First-principles data

## InVO4 in Cmmm
GW (G0W0 from PBE) results
theoretical minimum vertical band gap: 1.486 eV

## Hf2Si3C5 in P3m1
BLYP results
theoretical minimum vertical band gap: 1.503 eV

## Sr2TiZrO6 in P4/mmm, under 2 GPa pressure
PBEsol results
theoretical minimum vertical band gap: 2.525 eV

## Ga2Al2GeO8 in C2/m
HSE06@PBE results
theoretical minimum vertical band gap: 5.067 eV

## sphalerite-type CdSe, uniaxial strain ε = +1% along [110]
GW (G0W0 from PBEsol) results
theoretical minimum vertical band gap: 1.271 eV
measured: unstrained CdSe (sphalerite, F-43m): band gap 1.7 eV (300 K, direct)

## Al5P2As3 in I-4m2, +2% uniaxial strain along [100], other dimensions held
r²SCAN results
theoretical minimum vertical band gap: 1.838 eV

## Na4Mg2SeS3 in Fmm2, +3% uniaxial strain along [010]
PBE0@PBE results
theoretical minimum vertical band gap: 4.226 eV

## Hf3Se5Te, sheet, +2.4% equibiaxial in-plane strain
PW91 results
theoretical minimum vertical band gap: 0.669 eV

## Ge2TiSnO6 in R3m
PBE results
theoretical minimum vertical band gap: 1.883 eV

## CaGa2SnO6 in R-3, at 3 GPa
LDA results
theoretical minimum vertical band gap: 3.471 eV

## ordered ZnS0.5Se0.5 in P-4m2, +0.75% isotropic strain within the (001) plane
r²SCAN results
theoretical minimum vertical band gap: 2.167 eV

## ScInGa2O6 in R3, +2.25% biaxial strain in the (0001) plane
PW91 results
theoretical minimum vertical band gap: 2.599 eV

## TeSe5 in C2
HSE06@PBE results
theoretical minimum vertical band gap: 0.651 eV

## ordered CdSe0.75Te0.25 in P3m1
HSE06 results
theoretical minimum vertical band gap: 1.060 eV

## LaBiAl2O6 in I-42m, +3.6% isotropic strain within the (001) plane
PBE0@PBE results
theoretical minimum vertical band gap: 4.617 eV

## Ge3ZrO8 in P-4m2, in the unit cell of Hf3ZrO8
r²SCAN results
theoretical minimum vertical band gap: 0.219 eV